Calculations on MgZrFe4 in F-43m with r2SCAN yield a Zr 4d electron count per atom (filled states) of 3.4, a barycentre of the filled part of the Zr 4d band referenced to the Fermi energy of -2.11 eV, a Fe 3d electron count per atom (filled states) of 6.8 and a barycentre of the filled part of the Fe 3d band referenced to the Fermi energy of -2.28 eV.

Calculations on Pd5Pt3 in R-3m with r2SCAN yield a bulk modulus of 214 GPa.

Calculations on YMg5 in P-62m with r2SCAN yield a reflection dip wavelength λ_dip of 650 nm and a reflectivity at the dip wavelength of 66 %.

With r2SCAN, we obtain for MnPdPtO6 in P-31c a mean Mn spin moment together with the spin it induces in its surroundings of 3 Bohr magnetons.